SiO2(101) surface (α-cristobalite) bearing 4.9 OH/nm² as single silanols, reaction O-SiMe2(NMe2)* + H → O-SiMe2* + HNMe2 (ligand's removal by a hydrogen atom; following O-H* + SiMe2(NMe2)2 → O-SiMe2(NMe2)* + HNMe2; the grafted Si is bonded to one O of the surface), periodic surface cell, 1.63 nm² by r2SCAN+rVV10 (remark: not checked against measurements) -> E_ads before reaction (negative = bound) -0.10 eV, net reaction energy including product desorption, from separated reactants to separated products 0.36 eV
parallel bilayer of MgCl2 on H-MoTe2 in AbA AbC stacking, stacking notation starts at the bottom, capitals mark anions, common in-plane lattice imposed on the layers by HSE06-D3(BJ) on r2SCAN+rVV10 geometries (remark: not checked against measurements; sensitive to the layer spacing, which this method didn't relax) -> E_rel (reference: AbA BcA stacking) 80.96 meV per unit cell
OH-terminated amorphous HfO2 (6.7 OH nm⁻²), reaction O-[C3H9Si]* + HfCp2Cl2 → O-Hf(C5H5)2Cl* + [C3H9Si]Cl (HfCp2Cl2 = dichlorobis(cyclopentadienyl)hafnium) at a full inhibitor layer of (dimethylamino)trimethylsilane (bound by SiMe3(NMe2) + H* → SiC3H9* + C2H7N; 2.5 per nm²), simulation cell cross-section 1.19 nm² by optB88-vdW//r2SCAN+rVV10 (remark: not checked against measurements; a higher saddle may lie on the way; an unconfirmed saddle; one patch of a glass that a learned potential made) -> TS energy relative to separated reactants 2.48 eV, ΔE‡ (from the adsorbed state) 3.52 eV
hydroxylated m-ZrO2(-111) with 4.5 bridging OH/nm², reaction [C6H5N]H* + Ru(EtCp)2 → [C6H5N]Ru(EtCp)* + EtCpH (Ru(EtCp)2 = bis(ethylcyclopentadienyl)ruthenium) at a full inhibitor layer of aniline (bound by aniline + OH* → C6H6N* + H2O; 2.3 per nm²), less one molecule per cell,, 1.33 nm² supercell, gas pressure 10 Pa by transition-state theory on HSE06-D3(BJ)//r2SCAN+rVV10 (remark: not checked against measurements; with estimated vibrations) -> log10 of net reaction events per site per second at 150 °C, disregarding competing reactions -25.8, log10 of net reaction events per site per second at 250 °C, disregarding competing reactions -19.7, log10 of net reaction events per site per second at 350 °C, disregarding competing reactions -16.8
amorphous In-Ga-Zn oxide (In:Ga:Zn = 1:2:1), O atom (bonded to 1 In and 2 Ga; 3.89 Å from the defect) at interstitial H (charge -1; as H on metal; nearest metals Zn at 1.8 Å, In at 1.9 Å, Zn at 2.8 Å, Ga at 3.0 Å and Zn at 3.2 Å) by HSE06 on r2SCAN geometries (remark: such values missed their lab check; a learned potential made the glass; usually not the lowest form at this charge; includes a lasting rearrangement of the glass) -> C_Q (e²qQ/h) of ¹⁷O 5.70 MHz
dimer-reconstructed Si(100)-(2×1) surface with each dimer atom capped by one Br, etch step (*Si)SiBr3 + *Si-Br → *Si-*Si + SiBr4(g), where the two that stay were already bonded before the step (SiBr4 leaving, with a neighbour's Br; once the site has reacted with 2 HBr), 1.18 nm^2 surface supercell by HSE06-D3(BJ)//r2SCAN+rVV10 (remark: not checked against measurements; includes the strain of a crowded layer) -> reaction energy to the separated products, at the best site found 0.98 eV, ΔE_rxn before desorption of the products 0.24 eV
orthorhombic Au3In in Pmmn, orthorhombic, (110) top surface, in-plane current perpendicular to [001], single crystal, fully diffuse surfaces, setting with a < b by r2SCAN + a Boltzmann size-effect model (remark: not checked against measurements; its bulk resistivity comes from a calculation that missed its lab check) -> film resistivity ρ at t = 5 nm, T = 295 K 21.1 μΩ cm, film resistivity ρ at t = 10 nm, T = 295 K 15.8 μΩ cm, film resistivity ρ at t = 20 nm, T = 295 K 13.2 μΩ cm
a free-standing (001) film of 6 cation layers cut from monoclinic (P21/c) HfO2, 2×1 cell, bare, doped with 1 La for Hf and 1 interstitial H per 53 Å² cell, dopants in the outermost cation layer by r2SCAN+rVV10 (remark: not checked against measurements) -> mean effective co-ordination number of lanthanum 4.0, avg. bond length (La) 2.329 Å, average Bader effective charge of La 2.17 e, shortest La–H distance 3.06 Å, average change in bond vectors far from the dopants 0.01 Å
clean (10-10)-oriented β-Si3N4 surface, etch step *NH + HBr(g) → Br (on 1 Si) + *NH-H (HBr splitting its H-Br bond; once the site has reacted with 1 HBr), supercell cross-section 1.32 nm² by transition-state theory on r2SCAN+rVV10 (remark: not checked against measurements; a barrierless path may exist) -> log10(r/s⁻¹) for barrier crossing per vacant site from the gas at 1 Torr and 600 °C 4.3, log₁₀[k(25 °C)/s⁻¹] for reaction from the adsorbed complex 11.2, log₁₀[k(250 °C)/s⁻¹] for reaction from the adsorbed complex 11.5, log₁₀[k(600 °C)/s⁻¹] for reaction from the adsorbed complex 11.6
monoclinic IGZO (InGaZnO4) in P2/m, monoclinic, Si_Ga-N_O, Ga and Zn ordered in rows, charge 0, C1 symmetry, local vibrational mode: the 3rd highest of 4, mainly a stretch of O-Si by DFT-r2SCAN (remark: its lab check passed, but had no case like this) -> harmonic vibrational frequency shift on substituting ³⁰Si for the defect's ²⁸Si -4.5 cm-1, isotopic shift in harmonic frequency on replacing the defect's ¹⁴N with ¹⁵N -0.9 cm-1, Δω_harm (¹⁶O → ¹⁸O at an O site 1.69 Å from the defect Si) -34.8 cm-1
rutile TiO2/SiO2 (110) superlattice, 2 and 2 cation planes in turn, stress-free, space group Pmma, the ideal rutile cell's axes a ≤ b by r2SCAN+rVV10 (remark: not checked against measurements; functionals disagree on whether it's polar; undoped rutile TiO2 comes out much too soft) -> polarization P from ionic displacements and formal charges 0.0 μC/cm²
bare molybdenum(110), reaction Mo(C6H6)2 → C12H11Mo* + H* (by C-H scission) at a full inhibitor layer of butanethiol (bound by BuSH → C4H9S* + ½ H2; 5.9 per nm²), less one molecule per cell,, simulation cell cross-section 1.54 nm² by r2SCAN+rVV10 (remark: not checked against measurements; a spectator ligand has slipped on or left its metal) -> ΔE‡ (from the adsorbed state) 3.16 eV
α-alumina in R-3c, rhombohedral, O_i-C_Al, charge -3, C1 symmetry, local vibrational mode: the 3rd highest of 3 by DFT-r2SCAN (remark: its lab check passed, but had no case like this) -> ω_harm 1017 cm-1, harmonic wavenumber ν̃ with the defect's carbon-12 atom replaced by carbon-13 1011 cm-1, ¹⁸O-labelled mode wavenumber in the harmonic approximation (label replacing the ¹⁶O of the defect) 998 cm-1, ¹⁸O-labelled mode wavenumber in the harmonic approximation (label replacing one ¹⁶O at 1.27 Å from the C of the defect) 994 cm-1
bare tungsten(110), isopropanol adsorbed, simulation cell cross-section 1.13 nm² by r2SCAN+rVV10 -> closest approach of the molecule's O to any surface W atom 2.17 Å, Bader net charge of the adsorbate 0.00 e
substitutional ruthenium on an tungsten site in a-W64B20N16, site-averaged by DFT-r2SCAN (remark: not checked against measurements; a learned potential made the glass) -> substitutional energy with respect to bulk ruthenium and bulk tungsten -0.23 eV
bare Ru(0001), reaction Ru(tmm)(CO)3 → Ru(tmm)(CO)2* + CO* (Ru(tmm)(CO)3 = tricarbonyl(trimethylenemethane)ruthenium) at a full inhibitor layer of benzaldehyde (bound by benzaldehyde → C7H5O* + ½ H2; 2.5 per nm²), less one molecule per cell,, 1.57 nm² cell by optB88-vdW//r2SCAN+rVV10 (remark: not checked against measurements; the inhibitors move aside, over an unknown barrier; the top may be a constrained point on the way into the layer) -> TS energy relative to separated reactants -0.35 eV, ΔE‡ shift of the TS level by the inhibitor (inhibited − uninhibited, best site on each) 2.80 eV
the gas-phase dissociative ionization e⁻ + GaEt2Cl → GaEt2⁺ + Cl + 2 e⁻ by r2SCAN-D4//ωB97X-D3(BJ) (remark: not checked against measurements) -> 0 K thermochemical limit for the reaction 10.54 eV
process e⁻ + TiCl(NH2)2 → TiCl(NH2)⁻ + NH2 (DEA, gas phase) by r2SCAN-D4//ωB97X-D3(BJ) (remark: not checked against measurements) -> 0 K thermochemical limit for the reaction 3.34 eV
N + Ta system (two neutral atoms in free space), lowest electronic state found, relative to the separated-atom limit by scalar-relativistic ωB97M-V (remark: not checked against measurements; lacks spin-orbit coupling, which matters here) -> potential energy of interaction with the atoms 0.8 Å apart 132.7 eV, potential energy of interaction with the atoms 0.9 Å apart 74.42 eV, potential energy of interaction with the atoms 1 Å apart 40.56 eV, potential energy of interaction with the atoms 1.1 Å apart 20.75 eV, potential energy of interaction with the atoms 1.2 Å apart 8.780 eV, potential energy of interaction with the atoms 1.3 Å apart 1.422 eV
4H-SiC(0001), with one OH on each top Si atom, reaction O-H* + MoO2Cl2 → O-MoO2Cl* + HCl (first ligand exchange), periodic surface cell, 0.98 nm² by transition-state theory on rev-vdW-DF2//r2SCAN+rVV10 (remark: r2SCAN+rVV10 missed its lab check on barriers; a higher saddle may lie on the way; on the hexagonally stacked one of this polytype's two terraces) -> lg(k/s⁻¹), adsorbed state → TS, at 300 °C 4.9, lg(k/s⁻¹), adsorbed state → TS, at 400 °C 5.8
NiAs-type AuSn by RPBE (remark: not checked against measurements) -> electron-phonon interaction constant lambda 0.569, transport electron-phonon coupling constant λtr along a 0.544, transport electron-phonon coupling strength λtr for current along c 0.639, ωln (log-averaged phonon frequency) 6.22 meV
NH3(ads) → NH2(ads) + H(ads) on Si-terminated NiSi2(111) by harmonic transition-state theory on RPBE//rev-vdW-DF2 -> base-10 logarithm of the forward reaction rate constant in s⁻¹ at 200 °C 3.9, base-10 logarithm of the forward reaction rate constant in s⁻¹ at 300 °C 5.3, base-10 logarithm of the forward reaction rate constant in s⁻¹ at 400 °C 6.3, log10 of the reverse rate constant in s⁻¹ at 300 °C, per site at unit coverages 1.6, base-10 logarithm of the reactive sticking coefficient at 300 °C -7.5
bare TiN(100), O atom (bonded to C; O-C 1.14 Å) of intact adsorbed W(CO)6, coverage 0.86 per nm² by r2SCAN on r2SCAN+rVV10 geometries -> Bader effective charge of oxygen in the ground state -1.13 e
bare Cu(111), reaction CoCp2 → Co(C5H5)* + C5H5* (CoCp2 = bis(cyclopentadienyl)cobalt), 0.88 nm² cell by RPBE//r2SCAN+rVV10 (remark: r2SCAN+rVV10 missed its lab check on barriers; a higher saddle may lie on the way; an unconfirmed saddle) -> ΔE‡ (from the adsorbed state) 2.19 eV, TS energy relative to separated reactants 2.22 eV
adsorbed Si2 on Rh(211) by optB88-vdW//rev-vdW-DF2 (remark: the same calculation in rev-vdW-DF2 missed its lab check; an adsorbate's atoms are at most weakly bonded to each other) -> E_f (vs. SiH4(g), H2(g)) -4.29 eV
cubic diamond (carbon), Al_C, total magnetic moment 2 μB for q = +1 and 1 μB for q = 0 by DD-r2SCAN (remark: such barriers missed their lab check, and real ones can be far lower) -> classical hole capture barrier at charge 0 from the configuration coordinate diagram 0.00 eV, activation barrier for capture of a hole at charge 0, Marcus model 0.00 eV
S at the metal/ceramic-type coincidence boundary joining Rh(111) to the Si-terminated (111) face of 3C-SiC, interfacial solute density of one atom per 0.75 nm², 4:3 surface cells in coincidence at 30°, SiC side strained by 0.7% and 0.7% by RPBE (remark: the same calculation in r2SCAN missed its lab check; an idealized interface, with no sites tried inside the SiC; the conductor would break within itself first; includes a transfer of charge that parted faces wouldn't have) -> effect of solute on work of separation, per solute atom, Rice-Wang (positive = cohesion-enhancing, negative = embrittling), SiC-side fracture surface carrying the solute -2.90 eV
wurtzite gallium nitride in P6_3mc, hexagonal, migration of the Al_Ga–V_Ga pair, path: the lowest for long-range travel within one plane, charge -3 by DFT-r2SCAN (remark: a rival form or path lies close; not checked against measurements) -> lowest principal value of the elastic dipole difference, saddle point minus orientation-averaged ground state (positive = expansive) -12.3 eV, middle principal value of the elastic dipole difference between the transition state and the orientational average of the ground state, positive for expansion -4.5 eV, maximum eigenvalue of the elastic dipole difference P_saddle − ⟨Pgs⟩, with ⟨ ⟩ the average over orientations (positive = expansive) 4.6 eV
perovskite SrTiO3 with 1 Zr for Ti in 4 formula units, (001) film clamped to the lattice of LaNiO3, space group P4, pseudocubic axes a ≤ b, single domain at 0 K and fixed strain by DFT-PBEsol (remark: the same calculation in r2SCAN+rVV10 missed its lab check; for one orientation of the dopants; the cell is polar, so this may be a frozen ferroelectric's response; omits the quantum motion that keeps real SrTiO3 non-polar) -> large-signal out-of-plane permittivity over ±1 MV/cm 44.5, out-of-plane induced polarization at 1 MV/cm (stiffer sense) 3.60 μC/cm², volumetric energy storage density (ESD) at 1 MV/cm across the film thickness in the stiffer bias polarity 1.75 J/cm³
Gd-doped layered hexagonal AlN (8.33% of cation sites, layers held flat), wz (0001) in-plane lattice, ε∥ = 0%, 1 SQS, Al44Gd4N48 by r2SCAN+rVV10 (remark: not checked against measurements) -> unit-cell edge length a 3.169 Å, unit-cell edge c 4.560 Å
aqueous cleavage of the Si-O bond of Si(C3H7)(OH)2-OSiH3 (a cluster model of a low-k film or a silane's monolayer) by HF2⁻, extra explicit waters: 3, etchant: 1 M, mechanism: associative by ωB97M-V/SMD//B3LYP-D4 (remark: this method missed its lab check; a lower path may exist) -> gas-phase electronic term ΔE‡_gas of the Gibbs energy of activation at 25 °C -109.5 kJ/mol, continuum solvation contribution to the Gibbs energy of activation at 25 °C 94.2 kJ/mol, zero-point energy contribution to the Gibbs free energy of activation at 25 °C 16.9 kJ/mol, thermal enthalpy correction to ΔG‡ (excluding ZPE) at 25 °C -4.7 kJ/mol, entropic component of the activation free energy (−TΔS, 25 °C) 65.2 kJ/mol